Within HSE06 on r²SCAN+rVV10 geometries, the antipolar Pbca phase of ZrO₂ with Y substituted on 6.25% of the cation sites and 1.56% of the O sites vacant for charge compensation (film constrained in plane to the (111) net of the polar phase, biaxially strained by +3%, own lowest-energy orientation, alloy modeled by one Zr₃₀Y₂O₆₃ SQS) (remark: not checked against measurements) is found to have a ΔE relative to the m-phase film of 50.9 meV per formula unit. antipolar orthorhombic (Pbca) Hf0.5Zr0.5O2 with Al on 6.25% of the cation sites and compensating vacancies on 1.56% of the O sites (clamped to the polar phase's (001) plane at +3% biaxial strain, in its own lowest orientation, one quasi-random Hf15Zr15Al2O63 cell) was studied in DFT-LDA (remark: not checked against measurements), where its ΔE relative to the m-phase film equals 87.3 meV per formula unit. Within r2SCAN meta-GGA, tetragonal (P42/nmc) Hf₀.₅Zr₀.₅O₂ doped with 6.25 at.% Ge (cation basis) (film constrained in plane to the (111) net of the polar phase, biaxially strained by +3%, own lowest-energy orientation, alloy modeled by one Hf₁₅Zr₁₅Ge₂O₆₄ SQS) (remark: the same calculation in r2SCAN+rVV10 missed its lab check; the tetragonal cell is distorted, and is tetragonal only on average) is found to have a ΔE relative to the m-phase film of 9.4 meV per formula unit. P42/nmc-phase Hf₀.₅Zr₀.₅O₂ whose cation sites are 6.25% Ga and whose O sites are 1.56% vacant, the vacancies compensating the dopant (film constrained in plane to the (111) net of the polar phase, biaxially strained by +3%, own lowest-energy orientation, alloy modeled by one Hf₁₅Zr₁₅Ga₂O₆₃ SQS) was studied in DFT (PBEsol) (remark: the same calculation in r2SCAN+rVV10 missed its lab check; the tetragonal cell is distorted, and is tetragonal only on average), where its ΔE relative to the m-phase film equals 27.0 meV per formula unit. antipolar orthorhombic (Pbca) Hf0.5Zr0.5O2 with Si on 6.25% of the cation sites (clamped to the polar phase's (001) plane at -1% biaxial strain, in its own lowest orientation, one quasi-random Hf15Zr15Si2O64 cell) was studied in r2SCAN meta-GGA (remark: not checked against measurements; the monoclinic phase is strongly distorted), where its ΔE relative to the m-phase film equals 51.8 meV per formula unit. Within r2SCAN meta-GGA, Si-doped orthorhombic Pbcn HfO₂ with 6.25% of cation sites doped (film constrained in plane to the (001) net of the polar phase, biaxially strained by +3%, own lowest-energy orientation, alloy modeled by one Hf₃₀Si₂O₆₄ SQS) (remark: not checked against measurements) is found to have a ΔE relative to the m-phase film of 47.6 meV per formula unit. antipolar orthorhombic (Pbca) HfO2 with Ti on 6.25% of the cation sites (clamped to the polar phase's (001) plane at +3% biaxial strain, in its own lowest orientation, one quasi-random Hf30Ti2O64 cell) was studied in r²SCAN+rVV10 (remark: not checked against measurements), where its ΔE relative to the m-phase film equals 90.0 meV per formula unit.